First-principles data

monoclinic Al1 Rb1 S2 [#15]; HSE06; shortest distance from Al to another atom 2.250 Å